DFT results

At the vdW-DF-C09 level, HfZr2Ni4Ge2Si2 in Immm (remark: doubtful: it includes the strain energy of another functional's geometry) shows a ΔE_f of -0.8 eV per atom. According to DFT (PBEsol), a (100)-oriented SrPd2Au4 surface in I4/mmm (film thickness 7.0 Å) (remark: doubtful) has a density of states N(E) averaged over approximately E_F ± 0.2 eV of 0.359 states/eV per atom.